First-principles data

[GGA-PBE] HfTiMo2C4 [C2/m], (010) facet, 4.7 Å slab: surface energy γ = 2.95 J m-2
[GGA-PBEsol] HfCoNiSi2 [C2/m], (010) facet, 7.4 Å slab: surface energy γ = 2.66 J m-2
[DFT-LDA] CuAl2-type iron distannide, (101) facet, 4.1 Å slab (remark: not the ground state; doubtful: it includes the strain energy of another functional's geometry): surface energy γ = 1.19 J m-2
[PBE+D3] BGaAlP3 [Imm2], (010) facet, 5.4 Å slab (remark: doubtful: it includes the strain energy of another functional's geometry): surface energy γ = 1.13 J m-2
[PET-OMAD-S+D3(BJ) (machine-learned potential)] alpha-quartz germania [P3121], (0001) facet, 11.2 Å slab: surface energy γ = 1.22 J m-2
[PET-OMat-S (machine-learned potential)] PdNiGeSi [Pmn21], (010) facet, 17.1 Å slab: surface energy γ = 1.18 J m-2
[rSCAN] potassium tetrafluoromanganate(II) [I4/mmm], (001) facet, 19.7 Å slab (remark: doubtful: it includes the strain energy of another functional's geometry): surface energy γ = 0.25 J m-2
[r²SCAN] WC-type niobium mononitride, (11-20) facet, 10.3 Å slab: surface energy γ = 3.19 J m-2
[r²SCAN] ordered Sb2Se0.5Te2.5 [C2/m], (010) facet, 6.3 Å slab (remark: doubtful: it includes the strain energy of another functional's geometry): surface energy γ = 0.44 J m-2
[GGA-PBEsol] HfNi3 [P63/mmc], (0001) facet, 6.4 Å slab (remark: doubtful: it includes the strain energy of another functional's geometry): surface energy γ = 2.34 J m-2
[r²SCAN] CaZn2Sb2 [P-3m1], (11-20) facet, 4.4 Å slab (remark: doubtful: it includes the strain energy of another functional's geometry): surface energy γ = 0.48 J m-2
[PBE+D3] zinc-blende cadmium(II) oxide, (110) facet, 9.0 Å slab (remark: doubtful: it includes the strain energy of another functional's geometry): surface energy γ = 0.98 J m-2; vs measured: CdO (Fm-3m): mean surface energy = 0.5 J/m² (rough surface enthalpy from heat of dissolution of powder, heat of solution calorimetry)
[PW91] chalcopyrite cadmium germanium arsenide, (110) facet, 12.6 Å slab (remark: doubtful: it includes the strain energy of another functional's geometry): surface energy γ = 0.50 J m-2
[GGA-PBE] FeCoB2 [Amm2], (010) facet, 7.2 Å slab: surface energy γ = 3.19 J m-2
[PET-OMat-S (machine-learned potential)] PtPdSi2 [Pmn21], (100) surface, 10.6 Å film: surface energy γ = 1.31 J m-2
[PET-MAD-S 1.6+D3(BJ) (machine-learned potential)] zinc-blende cadmium sulphide, (110) facet, 4.2 Å slab: surface energy γ = 0.50 J m-2
[r²SCAN+D3(BJ)] ScY2AlO6 [P-6m2], (11-20) facet, 7.1 Å slab: surface energy γ = 1.36 J m-2
[r²SCAN] IrNiGaBi [Pmn21], (100) surface, 7.8 Å film: surface energy γ = 0.96 J m-2
[GGA-PBE] CoAl6 [Immm], (010) facet, 9.4 Å slab: surface energy γ = 1.22 J m-2
[MACE-MPA-0 (machine-learned potential)] YTh3 [Pm-3m], (111) surface, 11.5 Å film: surface energy γ = 0.92 J m-2
[MACE-MPA-0 (machine-learned potential)] wurtzite indium(III) phosphide, (10-10) facet, 10.9 Å slab: surface energy γ = 0.52 J m-2; vs measured: InP (F-43m): surface energy = 0.86 J/m² ((110) face, fracture surface energy)
[optB88-vdW] palladium [Fm-3m], (110) facet, 11.0 Å slab (remark: doubtful: it includes the strain energy of another functional's geometry): surface energy γ = 1.84 J m-2; vs measured: Pd (fcc, Fm-3m): mean surface energy = 2.1 J/m²
[GGA-PBE] CuNbO3 [C2/m], (100) facet, 10.2 Å slab: surface energy γ = 0.35 J m-2
[DFT-LDA] pyrite copper disulfide, (001) facet, 11.4 Å slab: surface energy γ = 0.44 J m-2
[GGA-PBE] ordered Mg0.75Zn0.25O [P4/mmm], (110) facet, 8.5 Å slab (remark: doubtful: it includes the strain energy of another functional's geometry): surface energy γ = 0.90 J m-2
[MACE-MPA-0 (machine-learned potential)] h-magnesia [P63/mmc], (11-20) facet, 10.5 Å slab: surface energy γ = 1.08 J m-2; vs measured: MgO (Fm-3m): mean surface energy = 1 J/m² (298 K)
[PET-OMat-S+D3(BJ) (machine-learned potential)] anatase titania [I41/amd], (110) facet, 6.7 Å slab: surface energy γ = 1.56 J m-2; vs measured: TiO2 (anatase, I41/amd): mean surface energy = 0.74 J/m² (anhydrous surface)
[GGA-PBEsol] Ni2AuSn [Fm-3m], (110) facet, 6.5 Å slab: surface energy γ = 1.30 J m-2
[GGA-PBE] silicon carbide [Cm], (010) facet, 5.6 Å slab: surface energy γ = 1.36 J m-2; vs measured: SiC (hexagonal, P63mc): mean surface energy = 3 J/m²
[DFT-LDA] Cs2FI [R-3m], (11-20) surface, 9.6 Å film (remark: doubtful: it includes the strain energy of another functional's geometry): surface energy γ = 0.14 J m-2
[r²SCAN] stishovite (silicon dioxide) [P42/mnm], (110) facet, 9.0 Å slab: surface energy γ = 1.51 J m-2; vs measured: SiO2 (phase not stated): mean surface energy = 0.3 J/m²
[PET-OMAD-S (machine-learned potential)] PdSeS [P21/c], (010) facet, 8.6 Å slab: surface energy γ = 0.62 J m-2